DFT results

Q: What does r2SCAN+U give for AlMoO3 [R3c]?
A: The density is 5.53 g/cm³ and the energy above competing phases is 94 meV/atom.

Q: What does r2SCAN+rVV10 give for InTeI [P3m1]?
A: The bulk modulus is 19 GPa.

Q: What does r²SCAN give for thiospinel CuTi2S4 [Fd-3m]?
A: The shear modulus is 41 GPa and the Young's modulus is 108 GPa.

Task: estimate the r2SCAN+rVV10 result for TeSeO4 [P2_1].
Answer: net moment 0.00 μB/atom

Q: What does r²SCAN give for ZnSc5N6 [R3m]?
A: The energy of formation is -1.69 eV/atom.

Q: What does r²SCAN give for delta-TiH2 [Fm-3m] (remark: the magnetic order is undecided)?
A: The net moment is 0.07 μB/atom.

Task: estimate the perturbation theory (r2SCAN) result for rhombohedral Bi2Te3 [R-3m].
Answer: electronic permittivity, as AMSET was given it 24.0

Q: What does PBEsol give for LiTa4C4 [I4/m]?
A: The bulk modulus is 205 GPa.

Task: estimate the HSE06 result for Cu3Sn2Si3P6 [I-43m].
Answer: computed least direct gap 0.54 eV

Q: What does HSE06 give for CuAu3Ga3AlTe8 [P-4]?
A: The computed band gap is 0.80 eV.

Q: What does r2SCAN+rVV10 give for the (101) surface of ScTiH4 [P4/mmm]?
A: The surface energy is 1.34 J/m2.

Q: What does r²SCAN give for Sn6Ge [P4_2/ncm]?
A: The bulk modulus is 42 GPa.

Task: estimate the r2SCAN+U+rVV10 result for Fe2Sb2O(CO2)2F14 [P1].
Answer: volume 14.1 Å³/atom

Q: What does strained cells' levels (r2SCAN, without spin-orbit coupling) give for Ag3Ge5P6 [I-43m] (temperature: 900, bands: hse06, carriers: holes, doping: 19)?
A: The holes' deformation potential is 3.2 eV.

Q: What does HSE06 give for Ba6Sr3Pb3Cu6Sn6Sb2S32 [R3]?
A: The energy of formation is -1.04 eV/atom.

Q: What does strained cells' levels (r2SCAN, without spin-orbit coupling) give for PbS3 [P2_1/m]?
A: The holes' deformation potential is 1.8 eV.

Q: What does r2SCAN+rVV10 give for Na2InAlTe4 [Pc]?
A: The computed least direct gap is 2.26 eV.

Task: estimate the r2SCAN+rVV10 result for the (110) surface of YIn11N12 [Pmc21].
Answer: surface energy 1.69 J/m2

Task: estimate the Meep, on r2SCAN result for LaNiP2 [Pnma].
Answer: wire-grid extinction ratio at 248 nm 31.2 dB and wire-grid transmittance at 248 nm 44 %

Task: estimate the PBEsol result for In2Ti9N8 [P-3m1].
Answer: density 6.16 g/cm³, energy above competing phases 24 meV/atom and states at Fermi level 0.45 per eV per atom

Task: estimate the the Bethe-Salpeter equation (on r2SCAN's bands) result for copper(I) azide [I4_1/amd].
Answer: binding energy of the lowest singlet exciton by the Bethe-Salpeter equation 0.301 eV, best-polarised oscillator strength of the first bright exciton 0.5 per nm³, total oscillator strength of the first bright exciton 0.32 per nm³, separation of the lowest singlet from the first that isn't dark 0.000 meV and height of the first bright exciton above the lowest singlet 0.000 meV

Q: What does r²SCAN give for Ta2VB2 [P4/mbm]?
A: The shear modulus is 210 GPa and the Young's modulus is 503 GPa.

Q: What does r²SCAN give for Y2Sc4SiS5 [Cmmm]?
A: The shear modulus is 61 GPa and the Young's modulus is 151 GPa.

Task: estimate the r²SCAN result for SrMgNiH4 [P2_13].
Answer: density 3.57 g/cm³, energy above competing phases -55 meV/atom and cohesive energy 3.00 eV/atom